Relaxed structures from a DFT study of Bi on Sn's site in SnO2 (P42/mnm)

They can include metastable forms and reference structures, such as a clean host or a free molecule. Learned potentials proposed many of the starting structures, and made any amorphous part.

A periodic cell (BiO80Sn39, charge +1), relaxed in HSE06:
120
Lattice="9.5091 -4.7546 -6.3757 -4.7546 -9.5091 6.3757 -9.5091 4.7546 -6.3757" pbc="T T T"
O 0.928 -0.925 -11.165
O 1.464 -3.293 -9.56
O -1.449 -1.458 -9.559
Sn 0 0 -9.602
O -3.297 1.452 -9.558
O -3.842 -5.674 -7.971
O -0.917 -3.824 -7.969
O 3.852 -3.849 -7.966
Sn -2.397 -2.406 -7.989
Sn 2.414 -2.408 -7.97
O -3.822 -0.93 -7.965
O 0.931 -0.927 -7.99
O -5.664 0.92 -7.972
O -3.307 -8.051 -6.376
O -1.46 -6.205 -6.376
O 3.308 -6.219 -6.376
Sn -4.767 -4.757 -6.376
Sn 0 -4.756 -6.376
Sn 4.775 -4.779 -6.376
O -3.294 -3.303 -6.376
O 1.452 -3.282 -6.376
O 6.207 -3.302 -6.376
O -6.21 -1.457 -6.376
O -1.463 -1.469 -6.376
Sn -4.756 -0.007 -6.376
Bi 0 0 -6.376
O -3.287 1.445 -6.376
O -8.041 1.454 -6.376
O -5.683 -8.584 -4.79
O -0.937 -8.579 -4.777
O 3.824 -8.598 -4.785
Sn -7.144 -7.129 -4.783
Sn -2.388 -7.124 -4.787
Sn 2.377 -7.132 -4.783
Sn 7.142 -7.139 -4.787
O -3.842 -5.674 -4.781
O 0.93 -5.665 -4.784
O 5.691 -5.684 -4.777
O -5.676 -3.831 -4.78
O -0.917 -3.824 -4.784
O 3.852 -3.849 -4.786
Sn -7.132 -2.377 -4.781
Sn -2.397 -2.406 -4.763
Sn 2.414 -2.408 -4.782
O -8.588 -0.923 -4.78
O -3.822 -0.93 -4.787
O 0.931 -0.926 -4.763
O -5.664 0.92 -4.78
Sn -7.12 2.375 -4.784
O -1.459 -10.96 -3.183
Sn -0.011 -9.494 -3.185
Sn 4.743 -9.514 -3.191
O -3.306 -8.05 -3.183
O 6.208 -8.066 -3.203
O 1.451 -8.049 -3.189
O -6.219 -6.216 -3.185
O -1.454 -6.197 -3.203
O 3.303 -6.214 -3.189
Sn -4.766 -4.759 -3.185
Sn 4.764 -4.769 -3.185
Sn -9.52 -4.74 -3.191
Sn 0.01 -4.749 -3.191
O -8.058 -3.295 -3.188
O -3.302 -3.311 -3.173
O 1.463 -3.292 -3.192
O -6.206 -1.459 -3.188
O -1.449 -1.458 -3.193
O -10.963 -1.443 -3.173
Sn -9.499 0.005 -3.185
Sn -4.745 -0.014 -3.191
O -3.297 1.452 -3.194
Sn 0 0 -3.15
Sn 2.365 -11.883 -1.593
O 0.909 -10.429 -1.596
O -5.686 -8.582 -1.614
O -0.933 -8.578 -1.59
O 3.833 -8.586 -1.596
Sn -7.169 -7.101 -1.595
Sn -2.358 -7.102 -1.614
Sn 2.377 -7.132 -1.595
O -8.607 -5.66 -1.591
O -3.839 -5.684 -1.593
O 0.921 -5.677 -1.596
O -10.447 -3.824 -1.599
O -5.686 -3.843 -1.592
O -0.914 -3.835 -1.595
Sn -11.897 -2.37 -1.59
Sn -7.132 -2.377 -1.594
Sn -2.368 -2.384 -1.59
Sn 2.389 -2.38 -1.593
O -8.579 -0.911 -1.592
O -3.818 -0.93 -1.599
O 0.928 -0.924 -1.587
O -1.468 -10.954 0
O 3.286 -10.962 0
Sn 0.001 -9.501 0
O 1.455 -8.052 0
O -3.292 -8.04 0
O -10.962 -6.207 0
O -6.207 -6.226 0
O -1.461 -6.206 0
Sn -4.756 -4.753 0
Sn 0.011 -4.752 0
Sn -9.53 -4.729 0
O -8.063 -3.29 0
O -3.295 -3.304 0
O -1.448 -1.458 0
Sn 0 0 0
O 0.909 -10.429 1.596
O -5.686 -8.582 1.613
O -0.933 -8.578 1.589
Sn -7.169 -7.101 1.594
Sn -2.358 -7.102 1.613
O -8.608 -5.66 1.59
O -3.838 -5.684 1.592
O -0.914 -3.835 1.594
O -1.458 -10.96 3.182
O -3.306 -8.05 3.182
O -6.219 -6.216 3.184
O -5.683 -8.584 4.789

A periodic cell (BiO80Sn39, charge -1), relaxed in HSE06:
120
Lattice="9.5091 -4.7546 -6.3757 -4.7546 -9.5091 6.3757 -9.5091 4.7546 -6.3757" pbc="T T T"
O 0.903 -0.9 -11.151
O -1.439 -1.478 -9.569
Sn -0.006 -0.002 -9.564
O -3.287 1.456 -9.575
O 1.45 -3.312 -9.531
O -3.836 -5.679 -7.97
O -0.918 -3.86 -7.97
O 3.835 -3.839 -7.97
Sn -2.351 -2.409 -7.97
Sn 2.377 -2.378 -7.97
O -3.766 -0.974 -7.97
O 0.92 -0.917 -7.97
O -5.557 0.795 -7.97
O -3.319 -8.034 -6.361
O -1.462 -6.222 -6.39
O 3.308 -6.216 -6.375
Sn -4.754 -4.755 -6.377
Sn 0.003 -4.778 -6.379
Sn 4.761 -4.753 -6.376
O -3.298 -3.313 -6.375
O 1.45 -3.312 -6.408
O 6.194 -3.278 -6.371
O -6.19 -1.476 -6.361
O -1.439 -1.478 -6.37
Sn -4.704 -0.044 -6.366
Sn -0.006 -0.002 -6.376
O -3.286 1.456 -6.365
O -8.114 1.393 -6.176
O -5.699 -8.567 -4.767
O 3.837 -8.589 -4.786
O -0.889 -8.525 -4.76
Sn 7.141 -7.157 -4.781
Sn -7.141 -7.108 -4.783
Sn -2.378 -7.122 -4.781
Sn 2.378 -7.142 -4.783
O -3.837 -5.676 -4.778
O 0.889 -5.741 -4.804
O 5.7 -5.697 -4.797
O -0.97 -3.889 -4.808
O 3.852 -3.855 -4.788
O -5.672 -3.834 -4.778
Sn -7.131 -2.388 -4.781
Sn -2.368 -2.402 -4.783
Sn 2.378 -2.378 -4.834
O -8.62 -0.986 -4.759
O -3.81 -0.943 -4.767
O 0.903 -0.9 -4.788
O -5.657 0.9 -4.776
Sn -7.132 2.377 -4.729
O 1.396 -3.362 -3.388
O -1.449 -10.953 -3.155
Sn -0.002 -9.487 -3.185
Sn 4.755 -9.51 -3.187
O 6.211 -8.068 -3.189
O -3.307 -8.049 -3.189
O 1.463 -8.043 -3.174
O -6.216 -6.198 -3.179
O -1.474 -6.2 -3.176
O 3.319 -6.231 -3.203
Sn -4.754 -4.755 -3.186
Sn -0.008 -4.772 -3.207
Sn 4.805 -4.799 -3.198
Sn -9.501 -4.738 -3.207
O -8.035 -3.311 -3.176
O -3.292 -3.312 -3.179
O -10.972 -1.467 -3.174
O -6.202 -1.461 -3.189
O -1.467 -1.458 -3.199
Sn -9.506 -0.024 -3.185
Sn -4.748 0.001 -3.188
O -3.315 1.477 -3.193
Sn 2.351 -11.856 -1.594
O 0.919 -10.405 -1.594
O -5.684 -8.588 -1.594
O -0.924 -8.567 -1.594
O 3.837 -8.586 -1.594
Sn -7.145 -7.131 -1.594
Sn -2.394 -7.135 -1.594
Sn 2.394 -7.115 -1.594
O -8.617 -5.692 -1.594
O -3.843 -5.683 -1.594
O 0.943 -5.654 -1.594
O -10.451 -3.856 -1.594
O -5.665 -3.827 -1.594
O -0.892 -3.819 -1.594
Sn -11.902 -2.395 -1.594
Sn -7.115 -2.376 -1.594
Sn -2.363 -2.379 -1.594
Bi 2.377 -2.379 -1.594
O -8.585 -0.943 -1.594
O -3.825 -0.922 -1.594
O 0.803 -0.796 -1.594
Sn 4.705 -14.22 0.01
O -1.449 -10.953 -0.033
O 3.299 -10.951 0.001
Sn -0.002 -9.487 -0.003
O -3.307 -8.049 0.001
O 1.463 -8.043 -0.014
O -6.216 -6.198 -0.009
O -1.474 -6.2 -0.013
Sn -4.754 -4.755 -0.002
Sn -0.008 -4.772 0.019
Sn -9.501 -4.738 0.019
O -8.035 -3.311 -0.013
O -3.292 -3.312 -0.009
O -1.468 -1.457 0.011
O -10.906 -6.148 0.198
O 0.97 -10.376 1.568
O -5.699 -8.568 1.579
O -0.889 -8.525 1.571
Sn -7.141 -7.108 1.595
Sn -2.378 -7.123 1.593
O -3.837 -5.676 1.59
O -8.54 -5.622 1.62
O -0.97 -3.889 1.62
O -1.395 -10.904 2.989
Sn -4.804 -9.466 3.178
O -3.319 -8.034 3.173
O -6.21 -6.197 3.186
O -5.743 -8.536 4.782

A periodic cell (BiO80Sn39, charge +1), relaxed in DD-r2SCAN (24.3% exact exchange):
120
Lattice="9.4416 -4.7208 -6.343 -4.7208 -9.4416 6.343 -9.4416 4.7208 -6.343" pbc="T T T"
O 0.923 -0.92 -11.108
Sn 0 0 -9.552
O 1.451 -3.271 -9.511
O -1.437 -1.446 -9.508
O -3.274 1.439 -9.509
O -3.812 -5.636 -7.929
O -0.912 -3.795 -7.927
O 3.823 -3.819 -7.925
Sn -2.381 -2.39 -7.948
Sn 2.395 -2.389 -7.929
O -3.793 -0.926 -7.924
O 0.926 -0.921 -7.947
O -5.625 0.916 -7.931
O -3.285 -7.996 -6.343
O -1.447 -6.159 -6.343
O 3.287 -6.173 -6.343
Sn -4.732 -4.724 -6.343
Sn 0.001 -4.723 -6.343
Sn 4.741 -4.745 -6.343
O -3.273 -3.282 -6.343
O 1.439 -3.26 -6.343
O 6.161 -3.281 -6.343
O -1.451 -1.456 -6.343
O -6.164 -1.445 -6.343
Sn -4.722 -0.007 -6.343
Bi 0 0 -6.343
O -7.986 1.441 -6.343
O -3.264 1.431 -6.343
O -5.644 -8.522 -4.765
O -0.932 -8.517 -4.752
O 3.795 -8.536 -4.76
Sn -7.093 -7.079 -4.759
Sn -2.37 -7.074 -4.761
Sn 2.36 -7.081 -4.758
Sn 7.091 -7.089 -4.761
O -3.812 -5.636 -4.756
O 0.926 -5.627 -4.76
O 5.653 -5.646 -4.752
O -5.637 -3.803 -4.755
O -0.912 -3.795 -4.759
O 3.823 -3.819 -4.761
Sn -7.081 -2.361 -4.756
Sn 2.395 -2.389 -4.757
O -8.525 -0.918 -4.755
O -3.793 -0.926 -4.762
O -5.625 0.916 -4.755
Sn -7.069 2.358 -4.759
Sn -2.381 -2.39 -4.738
O 0.926 -0.921 -4.739
O -1.446 -10.881 -3.166
Sn -0.01 -9.428 -3.168
Sn 4.71 -9.447 -3.174
O -3.284 -7.996 -3.165
O 1.439 -7.995 -3.172
O 6.162 -8.011 -3.186
O -6.172 -6.171 -3.168
O -1.441 -6.152 -3.186
O 3.282 -6.168 -3.172
Sn -9.451 -4.707 -3.174
Sn -4.732 -4.726 -3.169
Sn 0.011 -4.716 -3.174
Sn 4.731 -4.735 -3.168
O -8.003 -3.274 -3.171
O -3.28 -3.29 -3.156
O 1.451 -3.271 -3.175
O -10.882 -1.431 -3.156
O -6.16 -1.447 -3.171
O -1.437 -1.446 -3.177
Sn -9.431 0.005 -3.169
Sn -4.711 -0.014 -3.174
O -3.274 1.439 -3.177
Sn 0 0 -3.133
Sn 2.348 -11.8 -1.584
O 0.904 -10.358 -1.588
O -5.646 -8.521 -1.604
O -0.928 -8.516 -1.581
O 3.804 -8.524 -1.587
Sn -7.116 -7.053 -1.586
Sn -2.34 -7.052 -1.605
Sn 2.36 -7.081 -1.586
O -8.544 -5.622 -1.582
O -3.809 -5.647 -1.584
O 0.917 -5.639 -1.587
O -10.374 -3.796 -1.591
O -5.647 -3.815 -1.583
O -0.909 -3.806 -1.587
Sn -11.812 -2.353 -1.581
Sn -7.081 -2.361 -1.585
Sn -2.351 -2.368 -1.581
Sn 2.373 -2.363 -1.584
O -8.515 -0.906 -1.583
O -3.789 -0.925 -1.591
O 0.923 -0.92 -1.578
O -1.457 -10.873 0
O 3.265 -10.883 0
Sn 0.001 -9.435 0
O -3.27 -7.986 0
O 1.443 -7.997 0
O -10.882 -6.161 0
O -6.159 -6.182 0
O -1.448 -6.16 0
Sn -9.462 -4.697 0
Sn -4.722 -4.719 0
Sn 0.011 -4.718 0
O -8.008 -3.269 0
O -3.273 -3.283 0
O -1.436 -1.446 0
Sn 0 0 0
O 0.905 -10.358 1.588
O -5.646 -8.521 1.604
O -0.928 -8.516 1.581
Sn -7.116 -7.053 1.586
Sn -2.34 -7.052 1.605
O -8.544 -5.623 1.582
O -3.809 -5.647 1.584
O -0.909 -3.806 1.587
O -1.446 -10.881 3.166
O -3.284 -7.996 3.166
O -6.172 -6.171 3.168
O -5.644 -8.522 4.765

A periodic cell (BiO80Sn39, charge -1), relaxed in DD-r2SCAN (24.3% exact exchange):
120
Lattice="9.4416 -4.7208 -6.343 -4.7208 -9.4416 6.343 -9.4416 4.7208 -6.343" pbc="T T T"
O 0.898 -0.895 -11.093
O 1.437 -3.29 -9.48
O -1.427 -1.465 -9.519
Sn -0.007 -0.001 -9.514
O -3.265 1.445 -9.526
O -3.808 -5.64 -7.928
O -0.914 -3.831 -7.928
O 3.806 -3.809 -7.928
Sn -2.334 -2.392 -7.928
Sn 2.36 -2.36 -7.928
O -3.737 -0.968 -7.928
O 0.915 -0.911 -7.928
O -5.516 0.787 -7.928
O -1.451 -6.176 -6.358
O 1.437 -3.29 -6.376
O -3.299 -7.977 -6.327
O 3.286 -6.169 -6.341
Sn -4.721 -4.72 -6.344
Sn 0.002 -4.744 -6.345
Sn 4.728 -4.719 -6.343
O -3.277 -3.29 -6.341
O 6.148 -3.254 -6.337
O -6.143 -1.464 -6.327
O -1.427 -1.466 -6.337
Sn -4.671 -0.043 -6.332
Sn -0.007 -0.001 -6.343
O -3.265 1.445 -6.331
O -8.06 1.38 -6.135
O 3.808 -8.525 -4.761
Sn -7.09 -7.056 -4.758
Sn -2.361 -7.07 -4.756
Sn 2.361 -7.091 -4.758
Sn 7.09 -7.105 -4.756
O 0.882 -5.703 -4.779
O 5.661 -5.658 -4.772
O -3.808 -5.636 -4.753
O -0.967 -3.861 -4.783
O -5.634 -3.805 -4.753
O 3.823 -3.825 -4.764
Sn -7.081 -2.37 -4.756
Sn -2.352 -2.385 -4.758
Sn 2.36 -2.36 -4.811
O 0.898 -0.895 -4.764
O -5.661 -8.504 -4.741
O -0.882 -8.459 -4.734
O -8.56 -0.982 -4.734
O -3.781 -0.937 -4.741
O -5.619 0.896 -4.75
Sn -7.081 2.361 -4.703
O 1.382 -3.341 -3.379
Sn -0.003 -9.417 -3.168
Sn 4.721 -9.441 -3.17
O -3.286 -7.993 -3.172
O 1.451 -7.986 -3.156
O 6.164 -8.011 -3.172
O -6.171 -6.151 -3.162
O -1.463 -6.153 -3.158
O 3.299 -6.185 -3.187
Sn 4.771 -4.764 -3.182
Sn -9.433 -4.702 -3.19
Sn -4.721 -4.72 -3.169
Sn -0.009 -4.739 -3.19
O -7.979 -3.287 -3.158
O -3.271 -3.289 -3.162
O -10.893 -1.455 -3.156
O -6.155 -1.448 -3.173
O -1.456 -1.444 -3.183
Sn -9.439 -0.023 -3.168
Sn -4.714 0.002 -3.171
O -3.294 1.467 -3.176
O -1.437 -10.872 -3.138
Sn 2.334 -11.77 -1.585
O 0.914 -10.33 -1.585
O -5.646 -8.525 -1.585
O -0.92 -8.503 -1.585
O 3.808 -8.522 -1.585
Sn -7.096 -7.081 -1.585
Sn -2.378 -7.084 -1.585
Sn 2.378 -7.062 -1.585
O -8.555 -5.652 -1.585
O -3.815 -5.644 -1.585
O 0.938 -5.613 -1.585
O -10.38 -3.827 -1.585
O -5.627 -3.797 -1.585
O -0.887 -3.788 -1.585
Sn -11.82 -2.378 -1.585
Sn -7.064 -2.357 -1.585
Sn -2.346 -2.36 -1.585
Bi 2.36 -2.36 -1.585
O -8.522 -0.937 -1.585
O -3.796 -0.916 -1.585
O 0.795 -0.786 -1.585
Sn 4.671 -14.118 0.011
O -1.437 -10.872 -0.033
O 3.277 -10.871 0.002
Sn -0.003 -9.417 -0.002
O -3.286 -7.993 0.002
O 1.451 -7.986 -0.015
O -6.171 -6.151 -0.009
O -1.463 -6.153 -0.013
Sn -9.433 -4.702 0.019
Sn -4.721 -4.72 -0.002
Sn -0.009 -4.739 0.019
O -7.979 -3.287 -0.013
O -3.271 -3.289 -0.009
O -1.456 -1.444 0.012
O -10.824 -6.1 0.208
O 0.967 -10.3 1.56
O -5.661 -8.504 1.571
O -0.882 -8.458 1.564
Sn -7.09 -7.056 1.587
Sn -2.361 -7.07 1.585
O -8.475 -5.579 1.613
O -3.808 -5.636 1.582
O -0.967 -3.861 1.613
O -1.382 -10.821 2.964
Sn -4.771 -9.398 3.162
O -3.299 -7.977 3.156
O -6.164 -6.15 3.171
O -5.705 -8.473 4.758
